{"compound": "cubic K3ReH6(110)", "space_group": "Fm-3m", "system": "6.0 Å thick", "method": "HSE06", "max. atomic spin moment ms [μB]": 0.556}
{"compound": "monoclinic CaMnF6(010)", "space_group": "C2/m", "system": "8.6 Å thick", "method": "vdW-DF-cx", "max. atomic spin moment ms [μB]": 2.575}
{"compound": "Rb3Mn2Br7", "space_group": "I4/mmm", "method": "HSE06", "remark": "not the ground state", "max. atomic spin moment ms [μB]": 4.669}
{"compound": "SbVO4", "space_group": "P21/c", "method": "HISS", "remark": "not the ground state", "max. atomic spin moment ms [μB]": 1.655}
{"compound": "biphosphammite (H6PNO4)", "system": "Ge_{P}, 1 out of 4", "method": "rSCAN", "remark": "doubtful: the cell's symmetry or starting geometry may have kept it from a lower structure", "max. atomic spin moment ms [μB]": 0.210}
{"compound": "monoclinic BaZrSiO5", "space_group": "C2/c", "system": "neutral H_{i}, cell size N_atoms = 32", "method": "HSE06", "remark": "doubtful: differences from other cells or methods may come from unequal k-meshes, smearings or other settings", "max. atomic spin moment ms [μB]": 0.541}
{"compound": "rhombohedral TiGaF6", "space_group": "R-3", "method": "HSE06", "max. atomic spin moment ms [μB]": 0.911}
{"compound": "tetragonal LiMnSb", "space_group": "P4/nmm", "method": "PBEsol", "max. atomic spin moment ms [μB]": 3.778}